First-principles data

Ti2Nb2C3 (R-3m, rhombohedral) | PET-OMat-S (machine-learned potential) | lowest optical phonon frequency at Γ (imaginary shown as negative): 104.3 1/cm
Mn2FeSn (P4/mmm, tetragonal) | PBEsol | lowest optical phonon frequency at Γ (imaginary shown as negative): 154.6 1/cm
HfTaS2Se2 (P-3m1, trigonal) | rVV10 | lowest optical phonon frequency at Γ (imaginary shown as negative): 23.67 1/cm
C7H4Cl2O (P21, monoclinic) | rVV10 | lowest optical phonon frequency at Γ (imaginary shown as negative): 24.00 1/cm
Au2Pb3 (P63/mmc, hexagonal) | HSE06 | lowest optical phonon frequency at Γ (imaginary shown as negative): 21.80 1/cm
Ta4Pt5 (I4/mmm, tetragonal) | PET-OMat-S (machine-learned potential) | lowest optical phonon frequency at Γ (imaginary shown as negative): 66.89 1/cm
KHgCl3 (Pm-3m) | HSE06 | lowest optical phonon frequency at Γ (imaginary shown as negative): -43.89 1/cm
Mg3Y2Co2 (C2/m) | MACE-MPA-0 (machine-learned potential) | lowest optical phonon frequency at Γ (imaginary shown as negative): 109.4 1/cm
Mg2AgH5 (Cmcm, orthorhombic) | PET-MAD-S 1.6 (machine-learned potential) | lowest optical phonon frequency at Γ (imaginary shown as negative): -341.3 1/cm
Zr2CoNiSb2 (P-4m2, tetragonal) | MACE-MPA-0 (machine-learned potential) | lowest optical phonon frequency at Γ (imaginary shown as negative): 111.0 1/cm
V3Ru4Zn (R-3m, rhombohedral) | PBEsol | lowest optical phonon frequency at Γ (imaginary shown as negative): 133.8 1/cm
ZrGaAl2 (P4/mmm) | LDA | lowest optical phonon frequency at Γ (imaginary shown as negative): 129.7 1/cm